Calculated properties

r2SCAN with HSE06 band edges run on Cu2HgO4 (I41/a), interstitial Cu (remark: further charges may be stable) finished: unpaired electron count at charge +2 = 1, unpaired electron count at charge +1 = 0.00
r2SCAN with HSE06 band edges run on Ag2VO2(AsO4) (P-1), N on O's site, site 2i at 0.4 0.62 0.31 finished: unpaired electron count at charge +1 = 2, unpaired electron count at charge 0 = 1, unpaired electron count at charge -1 = 0.00
r2SCAN with HSE06 band edges run on α-quartz SiO2 (P3221), Pb on Si's site finished: unpaired electron count at charge +1 = 1, unpaired electron count at charge 0 = 0.00, unpaired electron count at charge -1 = 1, unpaired electron count at charge -2 = 0.00
r2SCAN with HSE06 band edges run on ordered BeTe0.6Se0.4 (I-4m2), Be vacancy, at (0, 0, 0), Wyckoff 2a (remark: further charges may be stable) finished: unpaired electron count at charge -1 = 1, unpaired electron count at charge -2 = 0.00
r2SCAN with HSE06 band edges run on BaLa2ZnO5 (I4/mcm), La-on-Ba antisite defect (remark: further charges may be stable) finished: unpaired electron count at charge +1 = 0.00, unpaired electron count at charge 0 = 1
r2SCAN with HSE06 band edges run on P2Te2O9 (Cc), F-on-O substitution, at (0.07, 0.09, 0.17), Wyckoff 4a (remark: further charges may be stable) finished: unpaired electron count at charge +1 = 0.00, unpaired electron count at charge 0 = 1, unpaired electron count at charge -1 = 0.00
r2SCAN+rVV10 with HSE06 band edges run on tellurantimony (Sb2Te3), Ta interstitial defect finished: unpaired electron count at charge +3 = 0.00, unpaired electron count at charge +2 = 1
r2SCAN with HSE06 band edges run on CaTi2O5 (Pbam), interstitial Ca (remark: further charges may be stable) finished: unpaired electron count at charge +2 = 0.00, unpaired electron count at charge +1 = 1
r2SCAN+rVV10 with HSE06 band edges run on BaCaTe4 (P4/nbm), I on Te's site finished: unpaired electron count at charge 0 = 1, unpaired electron count at charge -1 = 0.00
r2SCAN with HSE06 band edges run on Nb2O2(SO4)3 (Pna21), F-on-O substitution, at (0.12, 0.65, 0.23), Wyckoff 4a (remark: further charges may be stable) finished: unpaired electron count at charge +1 = 0.00, unpaired electron count at charge 0 = 1
r2SCAN with HSE06 band edges run on Sr2CaBN3 (P4/mmm), N vacancy, at (0, 0, 0), Wyckoff 1a (remark: further charges may be stable) finished: unpaired electron count at charge +3 = 0.00, unpaired electron count at charge +2 = 1, unpaired electron count at charge +1 = 0.00
r2SCAN with HSE06 band edges run on Ca4MgSi2N6 (Fddd), La on Ca's site, site 16g at 0.12 0.12 0.47 (remark: further charges may be stable) finished: unpaired electron count at charge +1 = 0.00, unpaired electron count at charge 0 = 1
r2SCAN with HSE06 band edges run on chalcopyrite MgSiAs2, Si vacancy (remark: further charges may be stable) finished: unpaired electron count at charge +2 = 0.00, unpaired electron count at charge +1 = 1, unpaired electron count at charge 0 = 0.00, unpaired electron count at charge -3 = 1
r2SCAN with HSE06 band edges run on Al2CS (I-42d), C vacancy (remark: further charges may be stable) finished: unpaired electron count at charge +2 = 0.00, unpaired electron count at charge +1 = 1, unpaired electron count at charge 0 = 0.00
r2SCAN+rVV10 with HSE06 band edges run on Bi3B5O12 (Pnma), B vacancy, site 8d at 0.13 0.6 0.23 finished: unpaired electron count at charge +1 = 0.00, unpaired electron count at charge 0 = 1, unpaired electron count at charge -1 = 0.00, unpaired electron count at charge -3 = 0.00
r2SCAN with HSE06 band edges run on tilasite (CaMg(AsO4)F), N-on-O substitution, 8f site at (0.11, 0.22, 0.62) finished: unpaired electron count at charge +1 = 2, unpaired electron count at charge 0 = 1, unpaired electron count at charge -1 = 0.00